crystal	functional	remark	result
Ta(CH₃C(CH₂)(CH₃)N) on the Al-terminated Al₃Ta(110) surface	rev-vdW-DF2	-	length of the C–N bond in the adsorbed state 1.47 Å
TiH(N(CH3)2)2Cl adsorbed on Al-terminated γ-TiAl(110)	rev-vdW-DF2	-	length of the C–N bond in the adsorbed state 1.48 Å; length of the Ti–Cl bond in the adsorbed state 2.26 Å; length of the Ti–H bond in the adsorbed state 1.99 Å
Mo(CH3C(CH2)(CH3)N) adsorbed on Si-terminated hexagonal MoSi2(10-11)	rev-vdW-DF2	-	length of the C–N bond in the adsorbed state 1.52 Å
SiCl₃N(CH₃)₂/NbSi₂(101̄2) (Si-terminated)	rev-vdW-DF2	-	length of the C–N bond in the adsorbed state 1.48 Å; length of the N–Si bond in the adsorbed state 1.74 Å; longest Si-Cl bond length in the adsorbate 2.06 Å
Al(C₅H₅)(N(CH₃)₂)2 adsorbed on the Al₃Sc(111) slab with both Al and Sc in its terminating layer	rev-vdW-DF2	-	length of the C–N bond in the adsorbed state 1.48 Å; length of the longest C-C bond within the adsorbed species 1.47 Å; length of the Al–C bond in the adsorbed state 2.11 Å
Al(N(CH₃)₂)(CH₃)₂ adsorbate on Al₃Ti(110) with Al termination	rev-vdW-DF2	some starts fell apart, so it may be short-lived	length of the C–N bond in the adsorbed state 1.48 Å
Ta((CH3)3CN)(NH3) adsorbed on N-terminated ε-TaN(10-11)	rev-vdW-DF2	-	length of the C–N bond in the adsorbed state 1.47 Å